Computed values

formula; space group; functional; remark; result
magnesium indium aluminum sulfide (MgInAlS4); I-4, #82; r2SCAN; signs depend on the cell's orientation; "Pockels coefficient (r41) -2.44 pm/V; Pockels coefficient (r63) -1.87 pm/V; Pockels coefficient (r51) -0.81 pm/V; Pockels coefficient (r13) -0.52 pm/V"
ScSbSe3; P2_1/m, #11; r2SCAN+rVV10; -; "highest phonon frequency 285 cm-1; highest longitudinal phonon frequency at gamma 285 cm-1; mean phonon frequency 141 cm-1; Debye temperature of the mean phonon frequency 270 K; widest phonon gap 0 cm-1; zero point energy 26.2 meV/atom"